{"formula": "NiZr4N5", "sg": "I4/m", "xc": "DFT (PBEsol)", "net magnetic moment [μB per atom]": 0.13}
{"formula": "RbCrTeO6", "sg": "P312", "case": "at 5 GPa", "xc": "mBJ", "net magnetic moment [μB per atom]": 0.11}
{"formula": "Mn3Si", "sg": "Pm-3n", "case": "at 2 GPa", "xc": "HSE06 hybrid DFT", "net magnetic moment [μB per atom]": 2.96}
{"formula": "CoCrS2Br2", "case": "isolated sheet, +1% uniaxial strain along the shortest lattice vector", "xc": "DFT-LDA", "net magnetic moment [μB per atom]": 0.50}
{"formula": "tetragonal BeMn3Te4", "sg": "#115", "case": "+2.25% strain applied along the [110] axis", "xc": "DFT (PBEsol)", "net magnetic moment [μB per atom]": 0.00}
{"formula": "monoclinic LuMn6FeO12", "sg": "#12", "xc": "r2SCAN meta-GGA", "net magnetic moment [μB per atom]": 1.36}
{"formula": "orthorhombic PdCoNi4", "sg": "#47", "xc": "WC", "net magnetic moment [μB per atom]": 0.80}
{"formula": "MnFe5Ga4", "sg": "P4/mmm", "xc": "HSE06 hybrid DFT", "remark": "doubtful: it relaxed to a cell whose proportions differ from the given one's by over 8%", "net magnetic moment [μB per atom]": 1.86}
{"formula": "L21 MnCo2Al", "case": "(110)-plane biaxial strain: +0.8%", "lab value": "unstrained MnCo2Al (Fm-3m): saturation moment per atom = 1 μB", "xc": "DFT (PBEsol)", "net magnetic moment [μB per atom]": 1.00}
{"formula": "orthorhombic MnPd5Ni6", "sg": "#25", "xc": "DFT (PBEsol)", "remark": "doubtful", "net magnetic moment [μB per atom]": 0.75}
{"formula": "tetragonal CrAu4", "sg": "#87", "xc": "DFT-LDA", "net magnetic moment [μB per atom]": 0.73}
{"formula": "tetragonal BaLaFe4O7", "sg": "#82", "xc": "r2SCAN meta-GGA", "net magnetic moment [μB per atom]": 1.31}
{"formula": "trigonal ordered VSnS3.5Se0.5", "sg": "#156", "case": "using the Nb2Sn2S7Se cell parameters", "xc": "TM", "net magnetic moment [μB per atom]": 0.17}
{"formula": "hexagonal ZrMn6GaSn5", "sg": "#187", "case": "using the ZrMn6GaPb5 cell parameters", "xc": "HSE12s", "net magnetic moment [μB per atom]": 1.88}
{"formula": "hexagonal CrIr3", "sg": "#194", "xc": "DFT (PBEsol)", "net magnetic moment [μB per atom]": 0.11}
{"formula": "tetragonal Sr2NiO3F", "sg": "#129", "xc": "r2SCAN+rVV10", "net magnetic moment [μB per atom]": 0.14}
{"formula": "trigonal TiV3S2Se4Te2", "sg": "#156", "xc": "r2SCAN+D3(BJ)", "net magnetic moment [μB per atom]": 0.35}
{"formula": "tetragonal YMn2C2", "sg": "#139", "xc": "r2SCAN meta-GGA", "remark": "doubtful: it relaxed to a cell whose proportions differ from the given one's by over 8%", "net magnetic moment [μB per atom]": 0.60}
{"formula": "tetragonal Nd2CoO4", "sg": "#139", "xc": "HSE06 hybrid DFT", "net magnetic moment [μB per atom]": 1.29}
{"formula": "monoclinic CoNi2Ag3Pt6", "sg": "#6", "xc": "DFT (PBEsol)", "net magnetic moment [μB per atom]": 0.32}
{"formula": "rhombohedral CrFe3", "sg": "#166", "xc": "BLYP", "remark": "doubtful", "net magnetic moment [μB per atom]": 1.47}
{"formula": "rock salt NpP", "xc": "PBEsol+SOC", "net magnetic moment [μB per atom]": 1.46}
{"formula": "Hf2CrMn", "sg": "Fm-3m", "xc": "HSE06 hybrid DFT", "net magnetic moment [μB per atom]": 0.74}
{"formula": "tetragonal Ba2MnWO6", "sg": "#139", "xc": "DFT (PBEsol)", "remark": "not the ground state", "net magnetic moment [μB per atom]": 0.49}